DFT results

| Formula | Functional | Result |
|---|---|---|
| I4/mmm Rb2HgO2(001) with a Pm-3m BaZrO3(100) overlayer | r2SCAN+rVV10 | work of separation 1.73 J/m²; shortest distance across 2.26 Å; interface dipole 3.71 eV |
| P63/mmc Ti(0001) with a P-6m2 ZrTe(10-11) overlayer, fit 2 | r2SCAN+rVV10 | work of separation 3.36 J/m²; shortest distance across 2.67 Å; contact potential -1.55 eV |